PBE+D3(BJ) predicts that a sheet of GaSe has an EA of 3.9 eV.
GGA-PBEsol predicts that an atomically thin sheet of CdSc2Se4 (in the unit cell of MgSc2Se4) has an EA of 4.2 eV.
GGA-PBE gives an atomically thin sheet of Bi2Te2Se (in the unit cell of Bi2Te2S) (remark: doubtful) an EA of 4.3 eV.
revTPSS gives a sheet of BiSbS3 an EA of 5.0 eV.
HSE06@PBE gives an atomically thin sheet of Cd2SSe (remark: doubtful) an EA of 4.5 eV.
GGA-PBE predicts that an atomically thin sheet of SnS2 has an EA of 5.2 eV.
HSEsol gives a sheet of Hf2TiSnS8 an EA of 5.5 eV.
r²SCAN predicts that an atomically thin sheet of PtTe2 has an EA of 4.1 eV.